First-principles data

crystal & symmetry & case & functional & result \\
\hline
Pt2Mo-type VNi$_{2}$ & - & - & DFT-PBEsol & DOS within ~0.2 eV of E$_{F}$ 0.849 states/eV per atom; average band velocity magnitude at E$_{F}$ 3.505 10⁵ m/s \\
monoclinic VCrP$_{2}$Se$_{8}$ & C2 & 2D slab, 1 monolayer & DFT (LDA) & DOS within ~0.2 eV of E$_{F}$ 0.519 states/eV per atom; spin polarisation in the vicinity of the Fermi level 74.65 %; largest on-site spin moment 3.035 Bohr magnetons \\
elemental ruthenium(0001) surface & - & d$_{slab}$ = 8.5 Å & DFT-PBE & DOS within ~0.2 eV of E$_{F}$ 1.107 states/eV per atom \\
tetragonal Ti$_{2}$CN(1 1 0) surface & P4/mmm & d$_{slab}$ = 8.5 Å & PW91 & DOS within ~0.2 eV of E$_{F}$ 0.270 states/eV per atom \\
tetragonal LuOs$_{2}$Si$_{2}$ & I4/mmm & - & r2SCAN+rVV10 & DOS within ~0.2 eV of E$_{F}$ 0.562 states/eV per atom \\
rhombohedral calcium subnitride(10$\bar{1}$1) surface & R$\bar{3}$m & d$_{slab}$ = 9.1 Å & DFT-PBEsol & DOS within ~0.2 eV of E$_{F}$ 0.376 states/eV per atom \\
indium(II) telluride & - & film, in (001) orientation,, thickness ~9 Å, Ga replacing the outermost In atoms & DFT-PBE & DOS within ~0.2 eV of E$_{F}$ 0.532 states/eV per atom \\
TiSi & - & (100) film, about 13 Å thick, with Cu for the outermost Si & DFT-PBE & DOS within ~0.2 eV of E$_{F}$ 0.660 states/eV per atom; spin polarisation in the vicinity of the Fermi level 22.31 %; largest on-site spin moment 0.432 Bohr magnetons \\